Simulation summary

## GaN (gallium nitride), complex formed by magnesium on the gallium site and a fluorine interstitial defect, charge 0, Cs symmetry, atom: the defect's Mg, with 1 F, 4 N and 2 Ga as neighbours
r2SCAN results
highest local vibrational mode (LVM) frequency with only this atom allowed to move: 450 1/cm
Einstein-oscillator wavenumber ν̃_E for one atom vibrating along its second-stiffest axis in an otherwise rigid lattice: 446 1/cm
single-atom vibrational frequency in the softest direction with all other atoms frozen: 380 1/cm

## 4H-silicon carbide, complex formed by fluorine on the carbon site and scandium on the silicon site, 4H polytype, charge 0, C1 but nearly Cs symmetry, atom: the defect's F, with 1 Si and 1 Sc as neighbours
PBEsol at r²SCAN's lattice results
highest local vibrational mode (LVM) frequency with only this atom allowed to move: 653 1/cm

## C (carbon) in Fd-3m, complex formed by nitrogen at a substitutional site and a single vacancy, charge -1, C3v symmetry, atom: the defect's N, with 3 C as neighbours
PBEsol at r²SCAN's lattice results
highest local vibrational mode (LVM) frequency with only this atom allowed to move: 930 1/cm

## h-BN in P63/mmc, Be on B's site next to interstitial H, at the measured lattice, charge 0, Cs symmetry, atom: the defect's H, with 1 N as neighbours
r2SCAN results
highest local vibrational mode (LVM) frequency with only this atom allowed to move: 3199 1/cm
Einstein-oscillator wavenumber ν̃_E for one atom vibrating along its second-stiffest axis in an otherwise rigid lattice: 1073 1/cm
single-atom vibrational frequency in the softest direction with all other atoms frozen: 862 1/cm